First-principles data

According to RPBE, phosphorus grain-boundary diffusion along the CSL Σ5 (310)[001] symmetric tilt boundary in face-centred cubic copper (remark: the same calculation in r2SCAN missed its lab check) has a segregation energy from its most stable site in bulk Cu (negative if bound) of -0.65 eV.